Compound; Case; Functional; Remark; ⁷¹Ga C_Q [MHz]
amorphous InGaZnO4 (cooled at 270 K/ps); Ga atom (bonded to 5 O at 1.86 to 2.18 Å), defect-free, quenched sample 5; r2SCAN with semicore states; "such values missed their lab check; a learned potential made the glass"; 26.0